[PBE0-D3(BJ)//ωB97X-D3(BJ)] gas-phase ion-pair formation e⁻ + BMe3(AsH3) → BMe2(AsH3)⁺ + CH3⁻ + e⁻ (remark: not checked against measurements): thermodynamic threshold (T = 0 K) = 9.26 eV
[PBE0-D3(BJ)//ωB97X-D3(BJ)] S atom elimination from MoSCl upon gas-phase electron capture to leave the MoCl⁻ anion (remark: not checked against measurements; a ground state's spin is unsure): thermodynamic threshold (T = 0 K) = 3.17 eV
[PBE0-D3(BJ)//ωB97X-D3(BJ)] the gas-phase dissociative ionization e⁻ + ZnCpMe → ZnCp⁺ + CH3 + 2 e⁻ (remark: not checked against measurements): thermodynamic threshold (T = 0 K) = 10.52 eV
[r2SCAN-D4//ωB97X-D3(BJ)] gas-phase dissociative electron attachment e⁻ + GeH2Me → GeHMe + H⁻ (remark: not checked against measurements): thermodynamic threshold (T = 0 K) = 1.85 eV